Simulation summary

Within r2SCAN+rVV10, monoclinic CoPtSe<sub>4</sub> in C2/m, no. 12 is found to have a layer thickness between outermost nuclei of 2.77 Å, a layer spacing in the crystal of 5.03 Å and a shortest contact between layers of 3.20 Å.
Within r2SCAN+rVV10 with HSE06 band edges, N<sub>Te</sub> in orthorhombic SrCa<sub>2</sub>Te<sub>3</sub> in Immm, no. 71 (lattice site 4j, frac. coords. 0.5 0 0.17, grown under conditions where the defect forms most readily) is found to have a formation energy with Fermi level in mid gap of 2.15 eV.